With HSE, we obtain for MoO2Cl2 [#33] a theoretical E_gap of 3.5 eV.
Calculations on LiRh2Ge [#225] with r²SCAN yield a total DOS at the Fermi energy of 0.249 per eV per atom.
With r²SCAN, we obtain for Hf2CS MAX phase a smallest principal plasma frequency of 2.76 eV, an ωp (maximum over directions) of 3.69 eV, a root-mean-square Fermi speed ⟨v_F²⟩^(1/2) of 6.78 10⁵ m/s, a ρ × λ of 30.5 10⁻¹⁶ Ω m², a (ρλ)_min (best transport axis) of 26.0 10⁻¹⁶ Ω m² and a worst-axis ρλ product of 46.5 10⁻¹⁶ Ω m².
Calculations on TbCd [Pm-3m] with r²SCAN yield a volumetric mass density of 8.62 g/cm^3, a formation energy with respect to competing phases of -56 meV atom⁻¹ and a total DOS at the Fermi energy of 1.05 per eV per atom.
Calculations on CuZnTeI [#156] with HSE yield a magnetic moment of 0.0 μB/atom.
Calculations on ordered GeI0.5Cl1.5 [#6] with an independent-particle absorption spectrum (r2SCAN+rVV10, shifted to HSE06's gap) yield a double refraction for 589 nm light of 0.358, a RI at 589 nm of 2.36 and a theoretical blueshift of the optical absorption onset from the electronic band gap of 0.05 eV.
With HSE06+D3, we obtain for CaMgAsI [#164] a theoretical direct band gap of 3.25 eV, a volumetric mass density of 3.98 g/cm^3 and a formation energy with respect to competing phases of 7 meV atom⁻¹.
With r²SCAN, we obtain for PbTiO3 [#160] a mh* along the heaviest direction of 0.70 mₑ, an energy separation between the highest and second-highest valence bands at the VBM k-point of 1.40 eV and an n-type Fermi surface complexity factor Nv*K* of 3.6.